Simulation summary

[r2SCAN ΔSCF on r2SCAN+rVV10 geometries] clean (100) surface of germanium with p(2×2) ordering of buckled dimers, N atom (in C8H24N4Ta; bonded to 2 C and Ta; N-C 1.45 to 1.46 Å, N-Ta 1.96 Å; one of 2 alike) of the adsorbed product of the step Ta(NMe2)5 → Ta(NMe2)4* + NMe2*, 0.78 nm⁻² coverage (remark: its lab check passed, but had no case like this; the product may have lower forms): N 1s core-level binding energy (CLBE, from the surface's pre-adsorption vacuum level, aligned to one measured peak) = 403.40 eV
[r2SCAN ΔSCF on r2SCAN+rVV10 geometries] hydroxylated (001) face of anatase-phase TiO2 bearing 4.7 terminal OH groups per square nanometer, N atom (bonded to 2 C) of intact adsorbed 1,2,4-triazole, 0.78 nm⁻² coverage (remark: the real surface's full reconstruction is left out): N 1s core-level binding energy (CLBE, from the surface's pre-adsorption vacuum level, aligned to one measured peak) = 404.70 eV
[r2SCAN ΔSCF on r2SCAN+rVV10 geometries] adsorbate-free Ta(110), N atom (bonded to 5 Ta of the surface) of adsorbed atomic N, 0.81 nm⁻² coverage: N 1s core-level binding energy (CLBE, Fermi-level reference, aligned to one measured peak) = 397.08 eV
[PBEsol ΔSCF on r2SCAN+rVV10 geometries] fluorinated monoclinic HfO2(-111), with 18.3 F per nm², N atom (bonded to 2 C and Ta; N-C 1.45 Å, N-Ta 2.04 Å) of intact adsorbed Ta(NMe2)5, coverage 0.76 per nm² (remark: its lab check passed, but had no case like this; the surface is metastable, as it has a lower form; a bond of the surface opens): N 1s core-level binding energy (CLBE, from the surface's pre-adsorption vacuum level, aligned to one measured peak) = 405.96 eV
[HSE06 ΔSCF on r2SCAN+rVV10 geometries] amorphous Si3N4 with surface densities of 4.3 F per nm² and 4.3 NH per nm², surface N atom (bonded to H, N and Si; 2.6 Å below the adsorbate-free surface's top heavy atom) beside adsorbed atomic O, 0.86 nm⁻² coverage (remark: its lab check passed, but had no case like this; one small patch, and a learned potential made the glass; the surface is metastable, as it has a lower form; a bond of the surface opens): N 1s core-level binding energy (CLBE, from the surface's pre-adsorption vacuum level, aligned to one measured peak) = 404.36 eV, binding energy offset of the nitrogen 1s photoemission peak from the substrate's own peak = 1.45 eV
[LAK ΔSCF on r2SCAN geometries] monoclinic HfO2(010) between TiN(001) electrodes, N atom (bonded to 5 Ti at 2.04 to 2.08 Å; 2.2 Å from the defect's centre; 4.2 Å into the electrode from the electrode's other outer plane) at a Ti vacancy (4.2 Å into the electrode from the electrode's outer plane) in a stack (remark: atoms' shifts narrowly missed their lab check; one small model of the interface; the stack has a lower, rebuilt form): N 1s XPS peak position in binding energy (EF = 0, calibrated to one measured peak) = 396.45 eV, shift in the nitrogen 1s binding energy from its average in the interior of the electrode in the structure without the defect = -0.52 eV
[PBEsol ΔSCF on r2SCAN+rVV10 geometries] bare In0.5Ga0.5As(110) surface, N atom (bonded to 2 C and Si, and to In of the surface) of intact adsorbed SiMe3(NMe2), 0.69 nm⁻² coverage (remark: its lab check passed, but had no case like this; the alloy is an ordered stand-in): N 1s core-level binding energy (CLBE, from the surface's pre-adsorption vacuum level, aligned to one measured peak) = 404.20 eV
[PBEsol ΔSCF on r2SCAN+rVV10 geometries] bare, unpassivated (0001) surface of the α polymorph of Al2O3, N atom (bonded to 2 C and Si, and to Al of the surface; one of 2 alike) of intact adsorbed SiH2(NMe2)2, 0.73 nm⁻² coverage (remark: its lab check passed, but had no case like this; partly dissociated, with a bond stretched by over 18%; a bond of the surface opens): N 1s core-level binding energy (CLBE, from the surface's pre-adsorption vacuum level, aligned to one measured peak) = 403.91 eV